First-principles data

In2Ni2Ti [P-3m1] / r2SCAN / calculated density 7.96 g/cm3 / signed distance to the hull of all other phases (positive above) 46 meV/atom / cohesive energy E_c 4.03 eV atom⁻¹ / total density of states (TDOS) at E_F 0.29 per eV per atom
AlNaF4 [Cmcm] / r²SCAN+rVV10 / calculated density 3.00 g/cm3 / signed distance to the hull of all other phases (positive above) 7 meV/atom / cohesive energy E_c 5.04 eV atom⁻¹
hauerite (MnS2) [Pa-3] / r2SCAN / calculated density 3.56 g/cm3 / signed distance to the hull of all other phases (positive above) 64 meV/atom / cohesive energy E_c 3.76 eV atom⁻¹ [lab value: density 3.463 g/cm³ (cubic)]
Be2TiC2 [P-3m1] / optB86b-vdW / calculated density 3.68 g/cm3 / signed distance to the hull of all other phases (positive above) 12 meV/atom / total density of states (TDOS) at E_F 0.09 per eV per atom
Ca2Sc7Ni6Bi7Te2 [I-4m2], no spin / r2SCAN / calculated density 7.55 g/cm3 / cohesive energy E_c 4.26 eV atom⁻¹ / total density of states (TDOS) at E_F 0.058 per eV per atom
WTa2ZrTl2O11 [C2/c] / r2SCAN / calculated density 9.30 g/cm3 / cohesive energy E_c 6.47 eV atom⁻¹
Y8Cu7MgO20 [P1] / r²SCAN+U / calculated density 5.28 g/cm3 / signed distance to the hull of all other phases (positive above) 30 meV/atom
Sc2Ca4O5 [P-3m1] / r2SCAN / calculated density 3.46 g/cm3 / signed distance to the hull of all other phases (positive above) 132 meV/atom / cohesive energy E_c 5.58 eV atom⁻¹ / total density of states (TDOS) at E_F 0.31 per eV per atom
TcRuB4 [Pmmn] / r2SCAN / calculated density 7.54 g/cm3 / signed distance to the hull of all other phases (positive above) 6 meV/atom / cohesive energy E_c 6.63 eV atom⁻¹ / total density of states (TDOS) at E_F 0.19 per eV per atom
Al3Sc [I4/mmm] / r2SCAN / calculated density 3.02 g/cm3 / signed distance to the hull of all other phases (positive above) 53 meV/atom / cohesive energy E_c 4.13 eV atom⁻¹ / total density of states (TDOS) at E_F 0.42 per eV per atom [lab value: Al3Sc (Pm-3m): density 3.032 g/cm³ (X-ray density)]
BeIr3MoSi2 [Pnma] / PBEsol / calculated density 13.83 g/cm3 / signed distance to the hull of all other phases (positive above) 113 meV/atom / total density of states (TDOS) at E_F 0.39 per eV per atom
ZnIr2Ni [I4/mmm] / r2SCAN / calculated density 16.00 g/cm3 / signed distance to the hull of all other phases (positive above) 122 meV/atom / cohesive energy E_c 5.10 eV atom⁻¹ / total density of states (TDOS) at E_F 0.77 per eV per atom